Calculated properties

## CMo (F-43m)
PBEsol results
electronic density of states near the Fermi level (within about 0.2 eV): 0.603 states/eV per atom
average band velocity magnitude at E_F: 3.754 10⁵ m/s

## AgIO4 (I-42m), +1% biaxial strain in the (001) plane, other dimensions held
MACE-MPA-0+D3(BJ) (machine-learned potential) results
lowest zone-center optical phonon frequency (negative if imaginary): 60.64 1/cm